DFT results

r²SCAN+rVV10 predicts that CsTa8Ru4S2 (space group Cmcm, no. 63) has an exfoliation energy per unit area without the van der Waals term of 13.8 meV/Å^2.